First-principles data

formula, symmetry, case, theory, remark, result
Be5Ti, P6/mmm, -, PBEsol, -, density of states within about 0.2 eV of the Fermi level 0.322 states/eV per atom; shear modulus (Hill average) 137.2 GPa; Young's modulus (Hill average) 304.6 GPa; elastic constant C11 289.3 GPa; elastic constant C12 64.14 GPa; elastic constant C13 40.14 GPa
Pb4CGe3, P-4m2, -, HSE06, -, density of states within about 0.2 eV of the Fermi level 0.208 states/eV per atom; shear modulus (Hill average) 25.86 GPa; Young's modulus (Hill average) 66.20 GPa; elastic constant C11 85.55 GPa; elastic constant C12 28.71 GPa; elastic constant C13 37.15 GPa
ScPtGa, P-62m, -, vdW-DF-cx, -, density of states within about 0.2 eV of the Fermi level 0.645 states/eV per atom
TiCo2Pt, P4/mmm, -, r2SCAN, doubtful, density of states within about 0.2 eV of the Fermi level 0.528 states/eV per atom; mean Fermi velocity 3.107 10⁵ m/s; spin polarisation near the Fermi level -89.04 %; largest spin moment on one atom 1.409 μB
Mo6AlGe, Pm-3, -, r2SCAN, -, density of states within about 0.2 eV of the Fermi level 0.460 states/eV per atom
La2Ni3Ge, P-6m2, +0.5% biaxial strain parallel to (0001), HISS+SOC, -, "density of states within about 0.2 eV of the Fermi level 0.395 states/eV per atom; energy relative to the unstrained cell 0.767 meV/atom; mean in-plane stress, positive in tension 0.967 GPa"
TiTaAgAl5, P4/mmm, -, optB88-vdW, -, density of states within about 0.2 eV of the Fermi level 0.731 states/eV per atom
Pb2CdSnTe4, P4mm, -2.4% biaxial strain parallel to (110), WC, -, density of states within about 0.2 eV of the Fermi level 0.119 states/eV per atom
CaRh3Sn2, P6mm, -, HSE06, doubtful, density of states within about 0.2 eV of the Fermi level 0.267 states/eV per atom
TiHfAu, P-3m1, same cell size and shape as TiNbAu, PBEsol, -, "density of states within about 0.2 eV of the Fermi level 1.053 states/eV per atom; Drude plasma energy (mean over directions) 3.399 eV; Drude plasma energy (in the basal plane) 3.213 eV; Drude plasma energy (along c) 3.742 eV; resistivity times mean free path, ρλ (mean over directions) 12.02 10⁻¹⁶ Ω m²; resistivity times mean free path, ρλ (in the basal plane) 13.36 10⁻¹⁶ Ω m²"
HfNbV4, F-43m, -, WC, -, density of states within about 0.2 eV of the Fermi level 1.808 states/eV per atom
Ti3Ga, Pm-3n, -, r2SCAN, -, density of states within about 0.2 eV of the Fermi level 1.198 states/eV per atom; shear modulus (Hill average) 69.33 GPa; Young's modulus (Hill average) 175.2 GPa; elastic constant C11 222.6 GPa; elastic constant C12 73.98 GPa; elastic constant C44 66.20 GPa